{"compound": "orthorhombic KY₂AgTe₄ (potassium yttrium silver telluride)", "space_group": "Cmcm", "system": "neutral missing tellurium atom (v(Te))", "method": "r2SCAN+rVV10", "M_tot(with vacancy) − M_tot(pristine) [Bohr magnetons]": 0.00}
{"compound": "trigonal Cd₃Zn₆Al₂S₁₁ (cadmium zinc aluminum sulfide)", "space_group": "P31m", "system": "neutral missing cadmium atom (v(Cd)), Cd-rich", "method": "r2SCAN+rVV10", "formation enthalpy [eV]": 2.28}
{"compound": "Sr2CaWO6", "space_group": "P21/c", "system": "(11-2) surface", "method": "r²SCAN", "surface energy per unit area [J m-2]": 1.16}
{"compound": "KTa3MoSi8N16", "space_group": "P-6m2", "system": "(0001) surface", "method": "r²SCAN", "ionization potential [eV]": 1.39}
{"compound": "Pt4Si7", "space_group": "P-43m", "method": "r²SCAN", "E_f [eV per atom]": -0.44}
{"compound": "tetragonal Pd₃Au₃Zn₂Al₄ intermetallic", "space_group": "P4/mmm", "system": "(116)-oriented surface", "method": "r²SCAN", "vacuum work function [eV]": 4.76}
{"compound": "Co4GeB", "space_group": "Pnma", "system": "(102) surface", "method": "r²SCAN", "surface energy per unit area [J m-2]": 1.89}
{"compound": "Mg4HgV3P16O48", "space_group": "P-1", "method": "r2SCAN+U", "cell volume per atom [Å3/atom]": 12.3}
{"compound": "orpiment (As2S3)", "space_group": "P21/c", "system": "P on S's site", "method": "r2SCAN+rVV10, against HSE06's band edges", "depth of the donor charge transition level from the CBM [eV]": 1.58, "acceptor level position above Ev [eV]": 1.41, "ionisation energy of the defect's deepest level with respect to the closer band edge [eV]": 1.31, "photon energy at the acceptor emission maximum [eV]": 1.02, "classical carrier capture barrier ΔEb [eV]": 0.65}
{"compound": "triclinic (C₃AsN₃F₈)₃(C₃AsN₃IF₇)", "space_group": "P1", "system": "(101̄)-oriented surface", "method": "r2SCAN+rVV10", "surface energy per unit area [J m-2]": 0.11}
{"compound": "rhombohedral NaY₁₁C₆ (sodium yttrium carbide)", "space_group": "R3̄m", "method": "r²SCAN", "weighted surface energy γ̄ (Wulff shape) [J m-2]": 0.67, "fractional area of the dominant set of symmetry-equivalent faces on the Wulff polyhedron [%]": 61, "ECS flatness": 2.9, "elongation of the Wulff polyhedron": 1, "sphericity of the Wulff shape": 0.73, "E_form (5 nm NP) [eV per atom]": -0.172}
{"compound": "hexagonal ThGe (thorium germanide)", "space_group": "P6₃/mmc", "method": "r²SCAN", "compression modulus [GPa]": 91}
{"compound": "Ba2AlTaO6", "space_group": "Fm-3m", "method": "HSEsol", "E_f [eV per atom]": -3.23}
{"compound": "Hf6Co16Ga7", "space_group": "Fm-3m", "method": "r²SCAN", "E_f [eV per atom]": -0.32}
{"compound": "trigonal Ti₂ReNi₂Ga intermetallic", "space_group": "P3̄m1", "method": "GGA-PBEsol", "total magnetic moment per atom [μB/atom]": 0.00}
{"compound": "trigonal Au₂TiTe₆ (gold titanium telluride)", "space_group": "P3̄m1", "method": "r2SCAN+D4", "remark": "the magnetic order is undecided", "total magnetic moment per atom [μB/atom]": 0.01}